DFT results

Rb2Co2O3 (space group Pnma) | r2SCAN+U | volumetric mass density 3.92 g/cm³
Ba4 Cr1 La1 O15 Ti4 (space group Cmmm) | r2SCAN+U | volumetric mass density 6.20 g/cm³